First-principles data

## monoclinic PdPtSe2S2 (Pc, No. 7), 2D slab, 1 layer
LDA results
remark: doubtful: it includes the strain energy of another functional's geometry
formation energy: -0.23 eV/atom

## Al5Cu4Ni (C2/m)
PBE results
density of states within about 0.4 eV of the Fermi energy: 0.254 states/eV per atom
excess enthalpy over a mechanical mixture of C2/m AlCu and C2/m AlNi: -9.420 meV atom⁻¹

## cubic strontium titanium trioxide, neutral oxygen-site vacancy (VO), 40-atom cell
PBEsol results
average outward displacement of the defect's nearest neighbors: 0.075 angstrom
maximum host-atom displacement: 0.107 angstrom

## monoclinic ordered W0.5Mo0.5 (P2_1/m, No. 11), (001) surface plane, 15.4 Å film
PET-OMAD-S (machine-learned potential) results
surface formation energy: 3.62 J/m^2

## rhombohedral ordered Si0.125Ge0.875 (R3, No. 146)
GFN1-xTB (tight binding) results
average volume per atom: 22.2 Å³ per atom

## rhombohedral NbTaNa2O6 (R3, No. 146)
LDA results
remark: doubtful
reciprocal of the direction-averaged inverse hole effective mass: 2.529 m0

## monoclinic VHf3O8 (Cm, No. 8)
PBE results
magnetic moment per atom: 0.08 Bohr magnetons per atom

## tetragonal In2Pd (I4/mmm, No. 139), (010) surface plane, 3.7 Å film
r²SCAN results
⟨dNN⟩: 2.741 angstrom
slab thickness between the outermost nuclei: 2.280 angstrom
separation of the closest pair of atoms: 2.741 angstrom